DFT results

1. HfZr2NbN4 (R-3m), (11-20) surface, 8.0 Å film: TM (remark: doubtful: it includes the strain energy of another functional's geometry) surface energy γ 2.98 J/m²
2. Fe2Ga3 (No. 164), (0001) slab, thickness t = 4.9 Å: HSEsol (remark: doubtful: it includes the strain energy of another functional's geometry) surface energy γ 1.78 J/m²
3. Ir2Ni3 (No. 166), (10-11) slab, thickness t = 4.5 Å: PET-OMat-S (machine-learned potential) surface energy γ 2.39 J/m²
4. Mg2Sc6O (No. 225), (111) slab, thickness t = 20.8 Å: HSE (remark: doubtful: it includes the strain energy of another functional's geometry) surface energy γ 1.21 J/m²